Simulation summary

Formula  Space group  System  Method  Mean atomic volume [A^3/atom]
HfSSe  P21/m  +1.6% uniaxial strain along [001]  SevenNet-l3i5+D3(BJ) (machine-learned potential)  23.3